Computed values

tetragonal ZrNiCu (I4mm) by DFT (r2SCAN) => dNN(Zr–Cu) 2.63 Å, dNN(Ni–Cu) 2.68 Å
tetragonal MnPt3 (I4/mmm) by DFT (r2SCAN) => nearest-neighbour Pt–Pt distance 2.76 Å, dNN(Mn–Pt) 2.77 Å
tetragonal Hf2TiInN (P4/mmm) by DFT (r2SCAN) => dNN(Ti–N) 2.05 Å, dNN(Hf–N) 2.26 Å, dNN(Hf–In) 3.05 Å
tetragonal TlAgFeBr4 (I-4) by r²SCAN+U+rVV10 => dNN(Fe–Br) 2.49 Å, dNN(Ag–Br) 2.67 Å, dNN(Tl–Br) 3.23 Å
Zr12IrIn3 (P4/mmm) by DFT (r2SCAN) => dNN(Zr–Ir) 2.93 Å, nearest-neighbour Zr–Zr distance 2.93 Å, dNN(Zr–In) 3.15 Å
BeFe2PaO6 (P1) by r²SCAN+U => dNN(Be–O) 1.60 Å, dNN(Fe–O) 1.92 Å, dNN(Pa–O) 2.12 Å
Pd6SnSb (P4/mmm) by DFT (r2SCAN) => nearest-neighbour Pd–Pd distance 2.82 Å, dNN(Pd–Sn) 2.83 Å, dNN(Pd–Sb) 2.84 Å
hexagonal Ce2Co12P7 (P-6) by DFT (r2SCAN) => dNN(Co–P) 2.10 Å, dNN(Ce–P) 2.88 Å
rhombohedral RbSr2AtO6 (R-3) by DFT (r2SCAN) => dNN(At–O) 2.00 Å, dNN(Sr–O) 2.47 Å, dNN(Rb–O) 2.79 Å
tetragonal LaOTeS2 (P4/nmm) by DFT (r2SCAN) => dNN(La–O) 2.38 Å, dNN(Te–S) 2.38 Å
orthorhombic Bi2ZnTiO6 (Amm2) by DFT (r2SCAN) => dNN(Ti–O) 1.81 Å, dNN(Zn–O) 1.94 Å, dNN(Bi–O) 2.12 Å
cubic CoIn2O4 (Fd-3m) by r²SCAN+U => dNN(Co–O) 2.04 Å, dNN(In–O) 2.18 Å
tetragonal TiFe2Al5 (I4/mmm) by DFT (r2SCAN) => dNN(Fe–Al) 2.57 Å, dNN(Ti–Al) 2.72 Å
orthorhombic Ca2Cu3Ge5 (Ibam) by DFT (r2SCAN) => dNN(Cu–Ge) 2.37 Å, dNN(Ca–Ge) 3.02 Å
YPd4P2 (Pnma) by DFT (r2SCAN) => dNN(Pd–P) 2.28 Å, dNN(Y–P) 3.01 Å
monoclinic Tl3HoSb2Se6 (C2/m) by r²SCAN+rVV10 => dNN(Ho–Se) 2.85 Å, dNN(Sb–Se) 2.87 Å, dNN(Tl–Se) 3.25 Å
monoclinic RbHS3 (P2_1) by r²SCAN+rVV10 => dNN(H–S) 1.42 Å, nearest-neighbour S–S distance 2.06 Å, dNN(Rb–S) 3.28 Å
hexagonal MgCuBi (P6_3mc) by DFT (r2SCAN) => dNN(Mg–Cu) 2.72 Å, dNN(Cu–Bi) 2.74 Å
orthorhombic PdPtGa (Pnma) by DFT (r2SCAN) => dNN(Pt–Ga) 2.54 Å, dNN(Pd–Ga) 2.58 Å
trigonal BaRu(AsO4)2 (P-3) by DFT (r2SCAN) => dNN(As–O) 1.66 Å, dNN(Ru–O) 1.98 Å, dNN(Ba–O) 2.94 Å
monoclinic Ni8SiB2 (C2/m) by DFT (r2SCAN) => dNN(Ni–B) 2.04 Å, dNN(Ni–Si) 2.26 Å
tetragonal SrNiAlSi2 (I-4m2) by DFT (r2SCAN) => dNN(Al–Si) 2.46 Å, dNN(Ni–Si) 2.46 Å, dNN(Sr–Si) 3.16 Å
LiAlI4 (I-4) by r²SCAN+rVV10 => dNN(Al–I) 2.55 Å, dNN(Li–I) 2.75 Å
monoclinic CrMn3As4 (P2/m) by DFT (r2SCAN) => dNN(Cr–As) 2.57 Å, dNN(Mn–As) 2.58 Å